| formula | symmetry | method | result |
|---|---|---|---|
| monoclinic Mn(IO₃)₂ (manganese iodate) | P2₁, no. 4 | r2SCAN shifted to the HSE06 gap | refractive index n (λ → ∞) 2.02; optical permittivity ε_opt 4.06; RI at 589 nm 2.09; optical anisotropy Δn in the long-wavelength limit 0.231; birefringence Δn at 589 nm 0.263; V-number 18 |
| KLi6UO6 | R-3m | r2SCAN+U shifted to the HSE06 gap | refractive index n (λ → ∞) 1.78; optical permittivity ε_opt 3.18; RI at 589 nm 1.81; optical anisotropy Δn in the long-wavelength limit 0.053; birefringence Δn at 589 nm 0.057; V-number 41 |
| tetragonal FrHgCl₂ | I4mm, no. 107 | r2SCAN+rVV10 shifted to the HSE06 gap | refractive index n (λ → ∞) 2.39; optical permittivity ε_opt 5.69; RI at 589 nm 2.30; optical anisotropy Δn in the long-wavelength limit 0.350; birefringence Δn at 589 nm 0.157; direct absorption onset at α = 1 μm⁻¹ 0.92 eV |
| triclinic (H₃O)(HF)₃F | P1̄, no. 2 | r2SCAN+rVV10 shifted to the HSE06 gap | refractive index n (λ → ∞) 1.35; optical permittivity ε_opt 1.81; RI at 589 nm 1.35; optical anisotropy Δn in the long-wavelength limit 0.092; birefringence Δn at 589 nm 0.093; V-number 130 |
| tetragonal Ce₄ThO₁₀ | I4/m, no. 87 | r2SCAN shifted to the HSE06 gap | refractive index n (λ → ∞) 2.34; optical permittivity ε_opt 5.45; RI at 589 nm 2.46; optical anisotropy Δn in the long-wavelength limit 0.001; birefringence Δn at 589 nm 0.001; V-number 14 |
| monoclinic Rb₃TiSe₃ | C2/m, no. 12 | r2SCAN+rVV10 shifted to the HSE06 gap | refractive index n (λ → ∞) 2.02; optical permittivity ε_opt 4.07; RI at 589 nm 2.22; optical anisotropy Δn in the long-wavelength limit 0.165; birefringence Δn at 589 nm 0.216; direct absorption onset at α = 1 μm⁻¹ 2.07 eV |
| C4H9N | P21/c | r2SCAN+rVV10 shifted to the HSE06 gap | refractive index n (λ → ∞) 1.59; optical permittivity ε_opt 2.53; RI at 589 nm 1.60; optical anisotropy Δn in the long-wavelength limit 0.009; birefringence Δn at 589 nm 0.010; V-number 67 |
| monoclinic BaSrGeSe₄ | P2₁/m, no. 11 | r2SCAN+rVV10 shifted to the HSE06 gap | refractive index n (λ → ∞) 2.37; optical permittivity ε_opt 5.61; RI at 589 nm 2.52; optical anisotropy Δn in the long-wavelength limit 0.040; birefringence Δn at 589 nm 0.061; direct absorption onset at α = 1 μm⁻¹ 2.53 eV |
| monoclinic Ag₂CuMgF₆ | P2₁/c, no. 14 | r2SCAN shifted to the HSE06 gap | refractive index n (λ → ∞) 1.59; optical permittivity ε_opt 2.52; RI at 589 nm 1.60; optical anisotropy Δn in the long-wavelength limit 0.024; birefringence Δn at 589 nm 0.026; V-number 61 |
| C14H10ClNO2 | P-1 | r2SCAN+rVV10 shifted to the HSE06 gap | refractive index n (λ → ∞) 1.79; optical permittivity ε_opt 3.21; RI at 589 nm 1.84; optical anisotropy Δn in the long-wavelength limit 0.254; birefringence Δn at 589 nm 0.280; V-number 23 |
| delafossite silver cobaltite | R3̄m, no. 166 | r2SCAN+U shifted to the HSE06 gap | refractive index n (λ → ∞) 2.67; optical permittivity ε_opt 7.13; RI at 589 nm 2.86; optical anisotropy Δn in the long-wavelength limit 0.127; birefringence Δn at 589 nm 0.150; V-number 11 |
| monoclinic BaCo₂(PO₄)₂ | P2₁/c, no. 14 | r2SCAN+U shifted to the HSE06 gap | refractive index n (λ → ∞) 1.65; optical permittivity ε_opt 2.71; RI at 589 nm 1.66; optical anisotropy Δn in the long-wavelength limit 0.019; birefringence Δn at 589 nm 0.020; V-number 57 |
| C12H17Cl2N2O3Re | P1 | r2SCAN+rVV10 shifted to the HSE06 gap | refractive index n (λ → ∞) 1.73; optical permittivity ε_opt 3.00; RI at 589 nm 1.77; optical anisotropy Δn in the long-wavelength limit 0.067; birefringence Δn at 589 nm 0.080; direct absorption onset at α = 1 μm⁻¹ 2.67 eV |
| Rb2BaPt2(CN)8 | P4/mmm | r2SCAN shifted to the HSE06 gap | refractive index n (λ → ∞) 1.77; optical permittivity ε_opt 3.14; RI at 589 nm 1.85; optical anisotropy Δn in the long-wavelength limit 0.104; birefringence Δn at 589 nm 0.028; V-number 7.3 |
| cubic La₃Sc₂Ga₃O₁₂ (lanthanum scandium gallium garnet) | Ia3̄d, no. 230 | r2SCAN shifted to the HSE06 gap | refractive index n (λ → ∞) 1.93; optical permittivity ε_opt 3.74; RI at 589 nm 1.97; V-number 43; direct absorption onset at α = 1 μm⁻¹ 5.08 eV; theoretical onset energy in excess of the band gap Eg 0.06 eV |
| trigonal La₂WTe₆O₁₈ | P3c1, no. 158 | r2SCAN+rVV10 shifted to the HSE06 gap | refractive index n (λ → ∞) 2.15; optical permittivity ε_opt 4.64; RI at 589 nm 2.23; optical anisotropy Δn in the long-wavelength limit 0.072; birefringence Δn at 589 nm 0.087; V-number 22 |
| tetragonal FrAuH₃ | I4/mmm, no. 139 | r2SCAN shifted to the HSE06 gap | refractive index n (λ → ∞) 2.00; optical permittivity ε_opt 4.01; RI at 589 nm 2.09; optical anisotropy Δn in the long-wavelength limit 0.094; birefringence Δn at 589 nm 0.126; V-number 14 |
| orthorhombic Fe(N₂H₄)(PO₄) | Pccn, no. 56 | r2SCAN shifted to the HSE06 gap | refractive index n (λ → ∞) 1.79; optical permittivity ε_opt 3.20; RI at 589 nm 1.84; optical anisotropy Δn in the long-wavelength limit 0.087; birefringence Δn at 589 nm 0.104; V-number 19 |
| rhombohedral K₃La₃TiS₈ | R3̄m, no. 166 | r2SCAN+rVV10 shifted to the HSE06 gap | refractive index n (λ → ∞) 2.26; optical permittivity ε_opt 5.12; RI at 589 nm 2.50; optical anisotropy Δn in the long-wavelength limit 0.213; birefringence Δn at 589 nm 0.330; direct absorption onset at α = 1 μm⁻¹ 2.55 eV |
| monoclinic C₁₈H₃₂CdN₆O₈ | C2, no. 5 | r2SCAN+rVV10 shifted to the HSE06 gap | refractive index n (λ → ∞) 1.57; optical permittivity ε_opt 2.48; RI at 589 nm 1.59; optical anisotropy Δn in the long-wavelength limit 0.051; birefringence Δn at 589 nm 0.052; V-number 54 |
| tetragonal Cs₂HgFeBr₆ | I4/mmm, no. 139 | r2SCAN+U+rVV10 shifted to the HSE06 gap | refractive index n (λ → ∞) 2.04; optical permittivity ε_opt 4.17; RI at 589 nm 2.27; optical anisotropy Δn in the long-wavelength limit 0.253; birefringence Δn at 589 nm 0.565; direct absorption onset at α = 1 μm⁻¹ 2.32 eV |
| triclinic C₆H₁₆Br₆N₄O₄Re | P1̄, no. 2 | r2SCAN+rVV10 shifted to the HSE06 gap | refractive index n (λ → ∞) 1.88; optical permittivity ε_opt 3.55; RI at 589 nm 1.96; optical anisotropy Δn in the long-wavelength limit 0.237; birefringence Δn at 589 nm 0.290; V-number 15 |
| rhombohedral TiVSe₃ | R3̄, no. 148 | r2SCAN shifted to the HSE06 gap | refractive index n (λ → ∞) 4.29; optical permittivity ε_opt 18.4; RI at 589 nm 3.06; optical anisotropy Δn in the long-wavelength limit 0.134; birefringence Δn at 589 nm 0.640; direct absorption onset at α = 1 μm⁻¹ 1.02 eV |
| triclinic C₁₁H₁₁NO₄S | P1̄, no. 2 | r2SCAN+rVV10 shifted to the HSE06 gap | refractive index n (λ → ∞) 1.80; optical permittivity ε_opt 3.25; RI at 589 nm 1.88; optical anisotropy Δn in the long-wavelength limit 0.441; birefringence Δn at 589 nm 0.580; V-number 11 |